Calculations on nitratine (sodium nitrate) (R-3c) (-0.5% uniaxial deformation along [11-20]) with GGA-PBE (remark: doubtful) yield a reciprocal of the direction-averaged inverse hole effective mass of 6.925 m₀.

With r2SCAN+rVV10, we obtain for InAl2BN4 (Cm) (remark: doubtful) a reciprocal of the direction-averaged inverse hole effective mass of 0.833 m₀.

Calculations on Mg2PBr (R3m) (-2% biaxial strain in the (11-20) plane) with GLLB-SC (remark: doubtful) yield a reciprocal of the direction-averaged inverse hole effective mass of 0.563 m₀.

With PBEsol+D3(BJ), we obtain for CaCd2As2 (P-3m1) (-1.5% biaxial strain parallel to (0001)) a reciprocal of the direction-averaged inverse hole effective mass of 0.095 m₀, an E_strained − E_unstrained of 4.730 meV per atom and a ⟨σ∥⟩ (tension positive) of -2.224 GPa.